Ag2InScO4 (P-3m1) was studied in LAK (remark: doubtful: it includes the strain energy of another functional's geometry), where its E_f equals -2.0 eV per atom.
Within HSE06, SrMgAu2Ga2 (P-3m1) is found to have an E_f of -0.6 eV per atom.
Within PET-MAD-S 1.6 (machine-learned potential), Sr3SSe2 (P-3m1) is found to have an E_f of -2.4 eV per atom.
Zr3PtPd2Al3 (P-62m) was studied in r2SCAN, where its E_f equals -0.9 eV per atom.
Within PET-OMat-S (machine-learned potential), ordered Mg0.25Hg0.5Zn0.25Se (P-42m) is found to have an E_f of -0.6 eV per atom.
CsYSe2 (P-3m1) was studied in PET-OMAD-S+D3(BJ) (machine-learned potential), where its E_f equals -1.8 eV per atom.
Within LAK, ordered Cs0.5K0.5SbS0.5Se1.5 (P1) is found to have an E_f of -0.8 eV per atom.
Within TPSS, TiNbCr4 (F-43m) (remark: doubtful: it includes the strain energy of another functional's geometry) is found to have an E_f of -0.1 eV per atom.
Within r2SCAN, Ta3C2 (R-3m) is found to have an E_f of -0.7 eV per atom.
TaNb2Si6 (C222) was studied in OFR2 (remark: doubtful: it includes the strain energy of another functional's geometry), where its E_f equals -0.5 eV per atom.
YCuOSe (P4/nmm) was studied in SevenNet-l3i5 (machine-learned potential), where its E_f equals -2.0 eV per atom.
Within r2SCAN, Y2Hf2Ru3Ir (I4mm) is found to have an E_f of -0.7 eV per atom.
magnesium fluorosilicate (MgSiF6) (Fm-3m) was studied in PBEsol+D3, where its E_f equals -3.3 eV per atom.
ordered Zr0.25Ti0.75Ag (P4mm) was studied in TM (remark: doubtful: it includes the strain energy of another functional's geometry), where its E_f equals 0.0 eV per atom.
ordered Mg0.5Zn0.5Pt3 (Fm-3m) was studied in r2SCAN, where its E_f equals -0.5 eV per atom.
Within RPA@r2SCAN, Nb5Fe (Cmmm) is found to have an E_f of 0.0 eV per atom.
GaAl3PAs3 (Cm) was studied in SCAN+rVV10, where its E_f equals -0.6 eV per atom.
ordered Zr0.5Ti0.5NiGe2 (P4mm) was studied in MS0, where its E_f equals -0.6 eV per atom.
Within PET-OMat-S (machine-learned potential), ZrMo2CN2 (Imm2) is found to have an E_f of -0.6 eV per atom.
Cd3Ag3Al2 (P-62m) was studied in optB88-vdW (remark: doubtful: it includes the strain energy of another functional's geometry), where its E_f equals 0.1 eV per atom.
Ag2CdPbS2Se2 (Fmm2) was studied in HSE06, where its E_f equals -0.3 eV per atom.
NiAuSn2 (P-3m1) was studied in HSE06, where its E_f equals -0.2 eV per atom.
Within LAK, BaGa2 (Fd-3m) is found to have an E_f of -0.4 eV per atom.
Within r2SCAN, FePb2 (Fmmm) is found to have an E_f of 0.3 eV per atom.
Within HSE06, AuAg3 (P63/mmc) (remark: doubtful: it includes the strain energy of another functional's geometry) is found to have an E_f of 0.0 eV per atom.
FrKBrCl (P2/m) was studied in mBEEF, where its E_f equals -2.1 eV per atom.
Within WC, Sc4Au6CuAg (I4mm) (remark: doubtful: it includes the strain energy of another functional's geometry) is found to have an E_f of -0.7 eV per atom.
BaPtZn (P63/mmc) was studied in SCAN, where its E_f equals -0.8 eV per atom.
trilayer nickelate La438 was studied in HSE06, where its E_f equals -2.7 eV per atom.
Within r2SCAN+D3(BJ)-ATM, Al6WO12 (R-3) (remark: doubtful: it includes the strain energy of another functional's geometry) is found to have an E_f of -3.0 eV per atom.
VRh (P2/m) was studied in r2SCAN+rVV10, where its E_f equals -0.4 eV per atom.
FrKCl2 (R-3m) was studied in r2SCAN, where its E_f equals -2.2 eV per atom.